Simulation summary

| Crystal | Space group | System | Theory | Remark | Formation enthalpy [eV per atom] |
|---|---|---|---|---|---|
| Ba3Zn2Pb2Si2 | Cm | - | HSE06 | - | -0.4 |
| Cd1 I2 | - | 2D form | LDA | - | -0.9 |
| F5 Fr2 Pt1 | No. 123 | - | r²SCAN | - | -2.3 |
| Ge3 Se4 Sn3 Te2 | No. 12 | - | r²SCAN | - | -0.2 |
| Fe10 In1 Sn1 | No. 12 | - | SevenNet-l3i5 (machine-learned potential) | - | 0.1 |
| ordered TaReS3Te0.5Se0.5 | No. 8 | - | r²SCAN | - | -0.8 |
| Sb1 V2 | No. 139 | - | r²SCAN | - | -0.1 |
| ordered Mg0.5Cd0.5TlF3 | No. 123 | - | LDA | doubtful: it includes the strain energy of another functional's geometry | -2.5 |